Calculated properties

Formula	System	Functional	Remark	Result
bare m-HfO2(001) surface	Cl atom (in Cl4Si2; bonded to Si; one of 4 alike) of reacted Si2Cl6 (split into Cl4Si2 (on O) and 2 × Cl (on Hf)), 0.95 nm⁻² coverage	r²SCAN ΔSCF on r²SCAN+rVV10 geometries	its lab check passed, but had no case like this; the surface is metastable, as it has a lower form; other products may be lower	Cl 2p3/2 BE (vs. E_vac of the adsorbate-free surface, one-point calibration to experiment) 204.59 eV
bare β-Si3N4(10-10)	Cl atom (bonded to Si, and to Si of the surface) of intact adsorbed SiMe3Cl, coverage 0.76 per nm²	PBEsol ΔSCF on r²SCAN+rVV10 geometries	its lab check passed, but had no case like this; at best metastable, as a reacted form is lower	Cl 2p3/2 BE (vs. E_vac of the adsorbate-free surface, one-point calibration to experiment) 206.86 eV
bare rutile TiO2(110)	Cl atom (in Cl3Si; bonded to Si, and to Ti of the surface; Cl-Si 2.11 Å, Cl-surface Ti 2.67 Å) of the adsorbed product of the step Si2Cl6 → SiCl3* + SiCl3* (SiCl3 = trichlorosilyl), coverage 0.87 per nm²	r²SCAN ΔSCF on r²SCAN+rVV10 geometries	its lab check passed, but had no case like this; the product may have lower forms	Cl 2p3/2 BE (vs. E_vac of the adsorbate-free surface, one-point calibration to experiment) 205.62 eV
clean Cu(100)	Cl atom (in Cl5Si2; bonded to Si; Cl-Si 2.09 Å; one of 2 alike) of reacted Si2Cl6 (split into Cl5Si2 (on Cu) and Cl (on Cu)), 0.99 nm⁻² coverage	r²SCAN ΔSCF on r²SCAN+rVV10 geometries	its lab check passed, but had no case like this; other products may be lower	binding energy of the Cl 2p3/2 photoemission line (zero at the Fermi level, calibrated using one measured line) 199.06 eV
(2×2) phase of fcc-site O on Ir(111) at 1/4 ML coverage	Cl atom (bonded to 2 Ir of the surface) of reacted SiMe2Cl2 (split into C2H6ClSi (on Ir and O) and Cl (on Ir)), 0.98 nm⁻² coverage	r²SCAN ΔSCF on r²SCAN+rVV10 geometries	its lab check passed, but had no case like this; other products may be lower	binding energy of the Cl 2p3/2 photoemission line (zero at the Fermi level, calibrated using one measured line) 198.14 eV
clean Ni(111)	Cl atom (bonded to 3 Ni of the surface) of the adsorbed product of the step MoCl5 → MoCl4* + Cl*, 1.20 nm⁻² coverage	RPBE ΔSCF on r²SCAN+rVV10 geometries	its lab check passed, but had no case like this; the product may have lower forms	binding energy of the Cl 2p3/2 photoemission line (zero at the Fermi level, calibrated using one measured line) 198.48 eV
pristine Si0.5Ge0.5(100) with buckled dimers in a p(2×2) arrangement	Cl atom (bonded to Zr, and to Si of the surface; one of 2 alike) of intact adsorbed ZrCl4, 0.82 nm⁻² coverage	PBEsol ΔSCF on r²SCAN+rVV10 geometries	its lab check passed, but had no case like this; one random arrangement of the alloy	Cl 2p3/2 BE (vs. E_vac of the adsorbate-free surface, one-point calibration to experiment) 204.52 eV
Ge(100)-(2×1):H with H–Ge–Ge–H dimers	Cl atom (bonded to Ge of the surface; one of 2 alike) of reacted Cl2 (split into 2 × Cl (on Ge)), 0.78 nm⁻² coverage	r²SCAN ΔSCF on r²SCAN+rVV10 geometries	other products may be lower	Cl 2p3/2 BE (vs. E_vac of the adsorbate-free surface, one-point calibration to experiment) 203.19 eV
Si-terminated bare CoSi2(111) surface (outermost trilayer Si-Co-Si)	Cl atom (bonded to Sn; one of 2 alike) of intact adsorbed SnCl4, 0.91 nm⁻² coverage	r²SCAN ΔSCF on r²SCAN+rVV10 geometries	its lab check passed, but had no case like this; partly dissociated, with a bond stretched by over 18%; at best metastable, as a reacted form is lower	binding energy of the Cl 2p3/2 photoemission line (zero at the Fermi level, calibrated using one measured line) 198.05 eV
clean Pd(111)	Cl atom (in Cl3Ti; bonded to Ti, and to Pd of the surface; one of 3 alike) of the adsorbed product of the step TiCl4 → TiCl3* + Cl*, 0.95 nm⁻² coverage	RPBE ΔSCF on r²SCAN+rVV10 geometries	its lab check passed, but had no case like this; the product may have lower forms	binding energy of the Cl 2p3/2 photoemission line (zero at the Fermi level, calibrated using one measured line) 198.17 eV
bare Rh(111)	Cl atom (in Cl2MoO; bonded to Mo) of reacted MoOCl4 (split into Cl2MoO (on Rh) and 2 × Cl (on Rh)), coverage 1.01 per nm²	r²SCAN ΔSCF on r²SCAN+rVV10 geometries	its lab check passed, but had no case like this; other products may be lower	binding energy of the Cl 2p3/2 photoemission line (zero at the Fermi level, calibrated using one measured line) 198.19 eV
clean Co(0001)	Cl atom (bonded to 3 Co of the surface; one of 2 alike) of reacted SOCl2 (split into S (on Co), O (on Co) and 2 × Cl (on Co)), 1.19 nm⁻² coverage	PBEsol ΔSCF on r²SCAN+rVV10 geometries	other products may be lower	binding energy of the Cl 2p3/2 photoemission line (zero at the Fermi level, calibrated using one measured line) 198.64 eV
clean TiN(100) surface	Cl atom (in BCl2; bonded to B, and to Ti of the surface; one of 2 alike) of the adsorbed product of the step BCl3 → BCl2* + Cl*, 0.86 nm⁻² coverage	PBEsol ΔSCF on r²SCAN+rVV10 geometries	its lab check passed, but had no case like this; the product may have lower forms	binding energy of the Cl 2p3/2 photoemission line (zero at the Fermi level, calibrated using one measured line) 199.70 eV
adsorbate-free hexagonal La2O3(0001)	Cl atom (in Cl4Si2; bonded to Si, and to La of the surface; one of 2 alike) of reacted Si2Cl6 (split into Cl4Si2 (on La and O) and 2 × Cl (on La)), 0.83 nm⁻² coverage	r²SCAN ΔSCF on r²SCAN+rVV10 geometries	its lab check passed, but had no case like this; other products may be lower; a little less sure, as it converged slowly	Cl 2p3/2 BE (vs. E_vac of the adsorbate-free surface, one-point calibration to experiment) 204.22 eV
TiN(001)/m-ZrO2(010)/TiN(001) stack with 5.5 extra O atoms per nm²	added Cl atom (bonded to 1 Ti at 2.48 Å and 2 Zr at 2.57 to 2.74 Å; 2.3 Å into the monoclinic ZrO2(010) from the electrode's outer plane) at interstitial Cl (2.3 Å into the monoclinic ZrO2(010) from the electrode's outer plane) in a stack	PBEsol ΔSCF on r²SCAN geometries	atoms' shifts narrowly missed their lab check; one small model of the interface; the oxide's binding energies are probably too high	Cl 2p3/2 CEBE (zero at E_F, scale calibrated to one measured line) 198.63 eV
clean Ta(110)	Cl atom (bonded to 3 Ta of the surface) of the adsorbed product of the step TaCl5 → TaCl4* + Cl*, 0.81 nm⁻² coverage	PBEsol ΔSCF on r²SCAN+rVV10 geometries	its lab check passed, but had no case like this; the product may have lower forms	binding energy of the Cl 2p3/2 photoemission line (zero at the Fermi level, calibrated using one measured line) 199.83 eV
bare NiSi(010), in the setting Pnma, whose b is the shortest axis	Cl atom (in Cl4W; bonded to W, and to Ni of the surface; Cl-W 2.35 Å, Cl-surface Ni 2.43 Å) of reacted WCl5 (split into Cl4W (on Ni and Si) and Cl (on Si)), coverage 0.89 per nm²	PBEsol ΔSCF on r²SCAN+rVV10 geometries	its lab check passed, but had no case like this; the thin slab distorts; the surface is metastable, as it has a lower form; other products may be lower	binding energy of the Cl 2p3/2 photoemission line (zero at the Fermi level, calibrated using one measured line) 198.68 eV
clean GaN(10-10) surface	Cl atom (in Cl4Si2; bonded to Si, and to Ga of the surface; one of 2 alike) of reacted Si2Cl6 (split into Cl4Si2 (on Ga and N) and 2 × Cl (on Ga)), 1.01 nm⁻² coverage	HSE06 ΔSCF on r²SCAN+rVV10 geometries	its lab check passed, but had no case like this; other products may be lower	Cl 2p3/2 BE (vs. E_vac of the adsorbate-free surface, one-point calibration to experiment) 205.24 eV
clean GaAs(110) surface	Cl atom (bonded to As of the surface) of reacted ClF3 (split into Cl (on As), F (on As) and 2 × F (on Ga)), 0.74 nm⁻² coverage	HSE06 ΔSCF on r²SCAN+rVV10 geometries	its lab check passed, but had no case like this; other products may be lower	Cl 2p3/2 BE (vs. E_vac of the adsorbate-free surface, one-point calibration to experiment) 203.51 eV
bare Ru(0001)	Cl atom (in Cl3Si; bonded to Si, and to Ru of the surface; one of 2 alike) of the adsorbed product of the step SiCl4 → SiCl3* + Cl*, coverage 0.99 per nm²	PBEsol ΔSCF on r²SCAN+rVV10 geometries	its lab check passed, but had no case like this; the product may have lower forms	binding energy of the Cl 2p3/2 photoemission line (zero at the Fermi level, calibrated using one measured line) 199.18 eV
SiO2 on Si0.75Ge0.25(110) strained to Si	added Cl atom (bonded to 1 Si at 2.03 Å; 2.4 Å into the amorphous SiO2 from the interface) at a Si dangling bond (backed by two O and one Si) with added Cl (charge 0; 1.8 Å into the amorphous SiO2 from the interface) in a stack	PBEsol ΔSCF on HSE06 geometries	atoms' shifts narrowly missed their lab check; one small model of the interface	chlorine 2p3/2 core-electron binding energy (ref. Si0.75Ge0.25 VBM, single-line experimental calibration) 199.39 eV
(-111)-oriented monoclinic ZrO2 after surface hydroxylation (4.5 × 10¹⁴ OH/cm² in bridging sites)	Cl atom (bonded to Hf, and to Zr of the surface; accepting an H bond from O; one of 2 alike) of intact adsorbed HfCp2Cl2, 0.75 nm⁻² coverage	HSE06 ΔSCF on r²SCAN+rVV10 geometries	its lab check passed, but had no case like this; partly dissociated, with a bond stretched by over 18%; at best metastable, as a reacted form is lower; a bond of the surface opens	Cl 2p3/2 BE (vs. E_vac of the adsorbate-free surface, one-point calibration to experiment) 203.46 eV
a-Ta2O5 with OH coverage of 4.7 nm⁻²	Cl atom (bonded to Mo; accepting an H bond from O; Cl-Mo 2.42 Å) of intact adsorbed MoO2Cl2, 0.79 nm⁻² coverage	r²SCAN ΔSCF on r²SCAN+rVV10 geometries	its lab check passed, but had no case like this; one small patch, and a learned potential made the glass; the surface is metastable, as it has a lower form	Cl 2p3/2 BE (vs. E_vac of the adsorbate-free surface, one-point calibration to experiment) 202.82 eV
bare bixbyite In2O3(111)	Cl atom (in BCl2; bonded to B; one of 2 alike) of reacted BCl3 (split into BCl2 (on O) and Cl (on In)), coverage 0.56 per nm²	PBEsol ΔSCF on r²SCAN+rVV10 geometries	its lab check passed, but had no case like this; other products may be lower	Cl 2p3/2 BE (vs. E_vac of the adsorbate-free surface, one-point calibration to experiment) 204.93 eV